ωB97M-V/SMD//B3LYP-D4 gives the breaking of the Si-N bond by H2F3⁻(aq) in SiN_x modeled as the cluster Si(NHSiH3)2F-NHSiH3 (3 extra explicit H2O, [etchant] = 1 M, associative pathway) (remark: this method missed its lab check) an electronic energy of the pre-reaction complex with respect to the separated reactants of -36.7 kJ mol⁻¹, an electronic energy of the first transition state (Si–F bond formation with hydrogen transfer) with respect to the isolated reactants of -21.4 kJ mol⁻¹, an electronic energy of INT1 (adduct) relative to the isolated reactants of -65.3 kJ mol⁻¹, an electronic energy change from the isolated reactants to transition state 2 (4 transfers of hydrogen) of -45.7 kJ mol⁻¹, an E_elec rel. to isolated reactants (2nd intermediate, adduct) of -90.6 kJ mol⁻¹ and a ΔE_elec of the adduct intermediate Int3 vs. separated reactants of -96.0 kJ mol⁻¹.
ωB97X-D3(BJ) gives gaseous GeH3Br⁺ (doublet, cation of: bromogermane) a zero-point energy EZP of 0.641 eV, a minimum harmonic frequency ω_min of 192 cm⁻¹ and a highest harmonic frequency ω_max of 2287 cm⁻¹.
PBEsol predicts that the band of the antisymmetric N-C stretch of CH3 bonded to N (mixed with the rock of CH3 bonded to N; the higher in wavenumber of 2 such; one mode per cell) at the reacting site after the step O-H* + HfCp(NMe2)3 → O-Hf(C5H5)(NMe2)2* + HNMe2 on α-cristobalite SiO2(101) with a single-silanol density of 4.9 nm⁻² (cell area 1.6 nm²) (remark: such values missed their lab check in r2SCAN+rVV10; the product may have lower forms) has a harm. freq. of 1171 cm⁻¹.
RPBE-D3//r2SCAN+rVV10 predicts that thiophene adsorbed on fluorinated monoclinic HfO2(-111), with 18.3 F per nm² (coverage 0.76 per nm², intact) (remark: not checked against measurements; the surface is metastable, as it has a lower form; a bond of the surface opens) has an adsorption energy, negative when adsorption is favourable of -0.42 eV.
HSE06 + Boltzmann transport with a constant mean free path gives Cs5Hg19 in I4/m, No. 87 (geometry optimized at the r²SCAN level) (remark: not checked against measurements) a [ρ(B) − ρ(0)]/ρ(0) (orbital, B ⊥ J, mean of three axes, Bλ = 100 T nm) of 5.5 %, a [ρ(B) − ρ(0)]/ρ(0) (orbital, B ⊥ J, mean of three axes, Bλ = 1000 T nm) of 86 %, a longitudinal orbital MR ratio [ρ(B) − ρ(0)]/ρ(0) at Bℓ = 100 T nm, three-axis mean of 2.3 % and a longitudinal orbital MR ratio [ρ(B) − ρ(0)]/ρ(0) at Bℓ = 1000 T nm, three-axis mean of 27 %.
r2SCAN+rVV10 predicts that calcium-doped HfO2 in the polar Pca2_1 phase, Ca on 3.12% of cation sites with compensating V_O on 1.56% of O sites ((111) layer biaxially strained by -1%, one Hf31CaO63 quasirandom cell, no configurational averaging) has an average volume per cation of 32.91 Å^3, an average polar anion displacement relative to the fluorite structure of 0.283 Å and a mean in-plane stress (tensile positive) of -3.9 GPa.
r2SCAN+rVV10 gives Mo(CO)6 adsorbed on a full inhibitor layer of butyl(dimethylamino)dimethylsilane (bound by SiMe2(nBu)(NMe2) → SiC8H20N* + ½ H2; 2.0 per nm²), less one molecule per cell, on clean Mo(110) (1.54 nm² supercell) a shortest O–Mo distance between the molecule and the surface (O in the molecule, Mo in the surface) of 2.28 Å, a precursor Mo height above the top non-hydrogen atom of the undisturbed layer of 0.7 Å and an adsorbate net charge from Bader analysis of -0.26 e.
optB88-vdW//rev-vdW-DF2 gives MoO on the Si-terminated tetragonal MoSi2(112) surface at an initial O coverage of 12.1 atoms/nm² (surface cell area 1.24 nm²) (remark: the same calculation in rev-vdW-DF2 missed its lab check on clean surfaces; the surface itself rearranges; the layer rearranges into a higher form than its reference, and a lower one may exist; an adsorbed atom has sunk below the surface; the layer has a lower arrangement that the search missed; may include a further rebuilding of the surface) a formation energy referenced to solid Mo and gas-phase H2O and H2 of 0.84 eV and a ΔΔE_ads vs. clean surface (positive = weaker binding) of 1.55 eV.
transition-state theory on rev-vdW-DF2//r2SCAN+rVV10 predicts that the reaction [C2H3O2]* + Ru(tmm)(CO)3 → [C2H3O2]Ru(tmm)(CO)2* + CO (Ru(tmm)(CO)3 = tricarbonyl(trimethylenemethane)ruthenium) at a full inhibitor layer of acetic acid (bound by AcOH + OH* → C2H3O2* + H2O; 4.5 per nm²), less one molecule per cell, on m-ZrO2(-111) hydroxylated with 4.5 bridging OH nm⁻² (1.33 nm² supercell, gas pressure 10 Pa) (remark: not checked against measurements; an unconfirmed saddle; with estimated vibrations) has a log10(k/s⁻¹) from the adsorbed state at 250 °C of -6.2.
LAK on r2SCAN geometries gives an O atom (bonded to 2 In and 1 Ga; 3.39 Å from the defect) at interstitial H (charge -1; as H on metal; nearest metals In at 1.8 Å, In at 2.2 Å, Zn at 2.4 Å, In at 2.5 Å and In at 3.1 Å) in amorphous In-Ga-Zn oxide (In:Ga:Zn = 4:2:3) (remark: such values missed their lab check; a learned potential made the glass; usually not the lowest form at this charge) a ¹⁷O QCC (C_Q) of 4.09 MHz.
B2GP-PLYP-D3(BJ)//ωB97X-D3(BJ) gives the gas-phase dissociative electron attachment e⁻ + InEt2Cl → InEt2⁻ + Cl (remark: not checked against measurements) a thermodynamic energy threshold E_thr at 0 K of 3.06 eV.
scalar-relativistic r2SCAN predicts that an isolated pair of neutral P and Cr atoms (lowest electronic state found) has a highest occupied molecular orbital energy at a separation of 0.5 Å of -2.95 eV, a highest occupied molecular orbital energy at a separation of 0.6 Å of -4.47 eV, a highest occupied molecular orbital energy at a separation of 0.7 Å of -5.13 eV, a highest occupied molecular orbital energy at a separation of 0.8 Å of -4.80 eV, a highest occupied molecular orbital energy at a separation of 0.9 Å of -3.85 eV and a highest occupied molecular orbital energy at a separation of 1 Å of -3.41 eV.
scalar-relativistic r2SCAN predicts that the phosphorus–krypton neutral-atom pair in isolation (energetically lowest electronic state obtained) has a highest occupied molecular orbital energy at a separation of 0.2 Å of -4.71 eV, a highest occupied molecular orbital energy at a separation of 0.25 Å of -4.64 eV, a highest occupied molecular orbital energy at a separation of 0.3 Å of -4.85 eV, a highest occupied molecular orbital energy at a separation of 0.35 Å of -3.70 eV, a highest occupied molecular orbital energy at a separation of 0.4 Å of -3.42 eV and a highest occupied molecular orbital energy at a separation of 0.45 Å of -3.16 eV.
LDA on r2SCAN+rVV10 geometries predicts that Si in place of Hf at the head-to-tail 90° domain wall on (011) in polar orthorhombic (Pca21) Hf0.5Zr0.5O2 (a twin that exchanges b and c, by the operation (a,c,b), cations ordered in planes that alternate along a, charge 0, defect at (0, 0, 0) of the non-polar parent's cell, one defect per 75 Å² of wall) (remark: not checked against measurements; the wall slides freely from some places; the wall is held partway through a step, so it depends on the defects' spacing) has a defect binding energy at the domain wall, where positive values favour binding of 0.375 eV.
scalar-relativistic Hartree-Fock gives an isolated pair of neutral Be and Pb atoms (lowest electronic state found, relative to the separate atoms) (remark: not checked against measurements) an interaction energy ΔE_int at 0.15 Å of 9428.0 eV, an interaction energy ΔE_int at 0.2 Å of 5251.8 eV, an interaction energy ΔE_int at 0.25 Å of 3265.1 eV, an interaction energy ΔE_int at 0.3 Å of 2165.5 eV, an interaction energy ΔE_int at 0.35 Å of 1484.5 eV and an interaction energy ΔE_int at 0.4 Å of 1046.7 eV.
harmonic transition-state theory on RPBE//rev-vdW-DF2 gives IrH(PF3)3(a) → Ir(PF3)3(a) + H(a) on the Ir(111) facet a 200 °C forward rate constant, log10(k/s⁻¹) of 13.0, a 300 °C forward rate constant, log10(k/s⁻¹) of 13.1, a 400 °C forward rate constant, log10(k/s⁻¹) of 13.1 and a log10 of the site-normalized backward rate constant in s⁻¹ at unit coverages, 300 °C of 9.4.
RPBE//rev-vdW-DF2 predicts that the reaction Al(C2H5)2* + RuCl2(CO)3* → Al(C2H5)2Cl* + RuCl(CO)3* on the Al-terminated RuAl(100) surface (remark: close to its periodic image, so may depend on the cell's size; no saddle, as the path falls straight to the products) has an activation energy along the proposed path, from separately adsorbed reactants of 0.98 eV.
ωB97X-D3(BJ) gives gaseous TaMe2⁻ (triplet, anion of: dimethyltantalum) (remark: a ground state's spin is unsure) a charge on the Ta atom from Hirshfeld population analysis (HPA) of -0.23 e, a Hirshfeld partial charge on each Me ligand of -0.38 e, a Hirshfeld spin population on the Ta atom of 1.96 and a Hirshfeld ρs per Me ligand of 0.02.
PBE0-D3(BJ) gives the gas-phase reaction ReO3(OtBu) → ReO3 + OtBu a d_reactant(Re-O), leaving ligand of 1.828 Å, a total WMBO to the leaving ligand of 0.87, a relaxed bond force constant k_relaxed for the bond that dissociates of 490 N/m, a q_Bader(leaving ligand) in the reactant of -0.42 e and an unrelaxed electronic dissociation energy of 447 kJ mol⁻¹.
optB88-vdW//rev-vdW-DF2 gives an adlayer of NH on Si-terminated PtSi(011) (axes b < a < c) (1.58 nm² cell) (remark: not checked against measurements; the surface itself rearranges; at best metastable in rev-vdW-DF2; lies above a mixture of thinner and denser layers in rev-vdW-DF2) an average formation energy per adsorbate at a coverage of 11.4 nm⁻², relative to gas-phase NH3 and H2 of 0.40 eV and an average formation energy per adsorbate at a coverage of 12.0 nm⁻², relative to gas-phase NH3 and H2 of 0.39 eV.
TASK on r2SCAN geometries gives SnO2 (P42/mnm) with Br on 2.08% of the O sites (1.1×10²¹ cm⁻³) (periodic array of neutral dopants, at the undoped r2SCAN lattice, site symmetry m, no spin-orbit coupling) (remark: not checked against measurements; another form is close in energy, and other methods may prefer it) a v_doped/v_undoped (band velocity at the Fermi surface, supercell folding corrected) of 1, a spectral weight retained by the unfolded band at EF of 95 %, a Br character of the band at the Fermi surface of 1.8 % and a wavefunction weight of the undoped band on the replaced atom at kF of 0.9 %.
HISS predicts that a-Ga-Zn-O (Ga:Zn = 1:5) containing an O_i defect (site optimized at q = 0 to a peroxide unit, with Zn neighbors 2.03, 2.04 and 2.06 Å from one O and 1.93 and 2.10 Å from the other) (remark: a learned potential made the glass; not checked against measurements, and a related check on crystals missed; a single hole may be bound too weakly; one site in one model) has a (0/-) CTL below the CBM of 0.96 eV, a (-/2-) CTL below the CBM of 1.67 eV, a (0/-) CTL above the VBM of 2.53 eV and a (-/2-) CTL above the VBM of 1.82 eV.
r2SCAN gives H_i near the a-Al2O3/a-In3GaZn2O8 interface (2.8 Å from interface 1 in a-In3GaZn2O8, bonded to 1 O for q = +1 and to 1 In + 1 Zn for q = -1, EF at the VBM of a-In3GaZn2O8, relative to H2 molecules) (remark: one site in one model; not checked against measurements) a formation energy (q = 0) of 2.00 eV and a formation energy (q = -1) of 2.61 eV.
r2SCAN+rVV10//rev-vdW-DF2 predicts that the elementary step CH3CCHC(CH3)O* → CH3CCHCCH3* + O* at the Al/Rh-terminated (110) surface of RhAl (remark: the same calculation in rev-vdW-DF2 missed its lab check) has a forward activation barrier from the adsorbed reactant of 0.57 eV.